Crystal & System & Method & Remark & Threshold recoil energy at which the Hf leaves as HfF2O [eV] \\
\hline
HfO2(-111) (monoclinic), bare then modified, O ⟶ 2 F at 3.1 nm⁻² & recoil ejection of HfF from the surface, kick along the outward normal to the group HfF as a whole with ligands that it shared with its neighbours, which has 4 Hf-O, 2 Hf-F and 1 F-Hf bonds to the surface and whose Hf lies 1.78 Å below the highest atom, 1.31 nm² cell at 0 K & r²SCAN molecular dynamics & not checked against measurements; may be off, as the trajectory didn't conserve energy well; it passes close to another atom; the threshold for a recoil of one of its atoms alone could be quite different & 16.1 \\